Calculations on bulk ferroelectric Hf0.5Zr0.5O2 (Pca2_1) (ordered alloy, at -2% biaxial strain in its (111) plane) with PBEsol on r2SCAN+rVV10 geometries (remark: not checked against measurements) yield an optical permittivity normal to (111) of 5.3.